First-principles data

At the r2SCAN+rVV10 level, the ligand transfer F* + BF2Cl → Cl* + BF3, which hands Cl to a top Li atom (originally bonded to 5 F) on LiF(100) (1.18 nm² slab cell) (remark: the saddle may be that of another motion) shows a Bader charge of the reacting F atom at the transition state of -0.89 e, a Bader charge of the reacting B atom at the transition state of 2.51 e and a Bader charge of the reacting Cl atom at the transition state of -0.89 e.